Simulation summary

PBE0-D3(BJ)//ωB97X-D3(BJ) predicts that the gas-phase reaction HCl + Si(NH2)3 → H + SiCl(NH2)3 (second reactant: a molecular model of a K centre, which is a threefold Si with an unpaired electron; surface modeled: silicon nitride) (remark: not checked against measurements) has a ΔH of reaction at 298 K of -67.0 kJ/mol.

PBEsol on r2SCAN geometries predicts that Ti migration by the vacancy mechanism in Cu in Fm-3m (on Cu's site, paired with a vacancy of Cu) (remark: not checked against measurements) has a 3D migration barrier of 0.74 eV, a peak energy of the highest impurity–vacancy exchange step, measured from the most strongly bound impurity–vacancy pair of 0.56 eV and an E<sub>b</sub>(solute–vacancy), with E<sub>b</sub> > 0 for attraction of 0.06 eV.

ωB97M-V//PBE0-D3(BJ) gives the gas-phase reaction Se(SiMe3)2 + NH3 → Se(SiMe3)(NH2) + SiHMe3 (remark: not checked against measurements) an enthalpy change of the reaction at 298 K of 167.7 kJ/mol, a Gibbs free energy change of the reaction at 298 K and 1 bar of 159 kJ/mol, a Gibbs free energy change of the reaction at 500 K and 1 bar of 152 kJ/mol and a Gibbs free energy change of the reaction at 700 K and 1 bar of 145 kJ/mol.

r2SCAN+rVV10 predicts that an As dangling bond (backed by one Al, one Ga and one In) near the interface of Al2O3 on As-terminated In0.5Ga0.5As(001) (1.1 Å into the In0.5Ga0.5As from interface 1, the upper As-terminated (001) face of In0.5Ga0.5As against Al2O3, total charge 0, reaction: among the atoms of As• + HF, a step that breaks F-H and forms As-H) (remark: one path at one site in one model; a more direct path may be much lower; not checked against measurements) has a forward energy barrier of 0.05 eV and an E<sub>a</sub>,rev of 0.74 eV.